{"formula": "Fe2Pt", "sg": "Immm", "xc": "DFT-r2SCAN", "density of states at the Fermi level with spin-orbit coupling [per eV per atom]": 0.57, "E_coh with spin-orbit coupling [eV/atom]": 5.00}
{"formula": "Pd7Pt2In3", "sg": "Fmmm", "xc": "DFT-r2SCAN", "density of states at the Fermi level with spin-orbit coupling [per eV per atom]": 0.46}
{"formula": "Pd3Pt2Sb", "sg": "Cmmm", "xc": "DFT-r2SCAN", "density of states at the Fermi level with spin-orbit coupling [per eV per atom]": 0.61}
{"formula": "ZrPt5Zn4", "sg": "P4/mmm", "xc": "DFT-r2SCAN", "density of states at the Fermi level with spin-orbit coupling [per eV per atom]": 0.41, "E_coh with spin-orbit coupling [eV/atom]": 4.39}
{"formula": "Mn4Au2CN", "sg": "P-3m1", "xc": "DFT-r2SCAN", "density of states at the Fermi level with spin-orbit coupling [per eV per atom]": 0.33}
{"formula": "Hf3Pd2AuAl3", "sg": "P-62m", "xc": "DFT-r2SCAN", "density of states at the Fermi level with spin-orbit coupling [per eV per atom]": 0.45}
{"formula": "Mg3PdPt12", "sg": "P4/mmm", "xc": "DFT-r2SCAN", "density of states at the Fermi level with spin-orbit coupling [per eV per atom]": 0.84}
{"formula": "Ba6Rh2IBr3", "sg": "C2/m", "xc": "r2SCAN+rVV10", "density of states at the Fermi level with spin-orbit coupling [per eV per atom]": 0.56}
{"formula": "Ag4Zn2Sn", "sg": "I4/mmm", "xc": "DFT-r2SCAN", "density of states at the Fermi level with spin-orbit coupling [per eV per atom]": 0.29}
{"formula": "Sr2PtAg3", "sg": "Cm", "xc": "DFT-r2SCAN", "density of states at the Fermi level with spin-orbit coupling [per eV per atom]": 0.32}
{"formula": "Y3SbS", "sg": "Cmcm", "xc": "r2SCAN+rVV10", "density of states at the Fermi level with spin-orbit coupling [per eV per atom]": 0.52}
{"formula": "Ba4Sr3Au", "sg": "P4/mmm", "xc": "DFT-r2SCAN", "density of states at the Fermi level with spin-orbit coupling [per eV per atom]": 0.81}
{"formula": "Mg13Au2", "sg": "P-1", "xc": "DFT-r2SCAN", "density of states at the Fermi level with spin-orbit coupling [per eV per atom]": 0.35}
{"formula": "PdTeS", "sg": "P3m1", "xc": "r2SCAN+rVV10", "density of states at the Fermi level with spin-orbit coupling [per eV per atom]": 0.38}
{"formula": "Ba2Sb", "sg": "Pnma", "xc": "r2SCAN+rVV10", "density of states at the Fermi level with spin-orbit coupling [per eV per atom]": 0.08}
{"formula": "Ca2Ni3AuGe4", "sg": "P-4m2", "xc": "DFT-r2SCAN", "density of states at the Fermi level with spin-orbit coupling [per eV per atom]": 0.47}
{"formula": "Sc4BBi2", "sg": "I4/mmm", "xc": "DFT-r2SCAN", "density of states at the Fermi level with spin-orbit coupling [per eV per atom]": 0.70}
{"formula": "Mg5RhPt6", "sg": "Immm", "xc": "DFT-r2SCAN", "density of states at the Fermi level with spin-orbit coupling [per eV per atom]": 0.40, "E_coh with spin-orbit coupling [eV/atom]": 4.44}
{"formula": "Mg3MoPt12", "sg": "P4/mmm", "xc": "DFT-r2SCAN", "density of states at the Fermi level with spin-orbit coupling [per eV per atom]": 0.80}
{"formula": "BaPt2Ga2", "sg": "P4/nmm", "xc": "DFT-r2SCAN", "density of states at the Fermi level with spin-orbit coupling [per eV per atom]": 0.49}
{"formula": "Ca6AuIn5", "sg": "Cmmm", "xc": "DFT-r2SCAN", "density of states at the Fermi level with spin-orbit coupling [per eV per atom]": 0.48}
{"formula": "AgSn", "sg": "Cmcm", "xc": "DFT-r2SCAN", "density of states at the Fermi level with spin-orbit coupling [per eV per atom]": 0.36}
{"formula": "MgAu2Zn", "sg": "Fm-3m", "xc": "DFT-r2SCAN", "density of states at the Fermi level with spin-orbit coupling [per eV per atom]": 0.24}
{"formula": "PuBr5Cl", "sg": "Cm", "xc": "r2SCAN+rVV10", "density of states at the Fermi level with spin-orbit coupling [per eV per atom]": 0.26}